Simulation summary

| formula | case | method | remark | final-state (screening) part of the O 1s shift (relative to the substrate's own line) [eV] |
|---|---|---|---|---|
| fluorinated wurtzite ZnO(0001), with 5.6 bridging F per nm² | O atom (in C2H3O2; bonded to C, and to Zn of the surface; one of 2 alike) of reacted acetic acid (split into C2H3O2 (on Zn) and H (on F)), θ = 0.92 nm⁻² | r2SCAN ΔSCF on r2SCAN+rVV10 geometries | its lab check passed, but had no case like this; the slab has an unscreened polarization field; other products may be lower | 1.13 |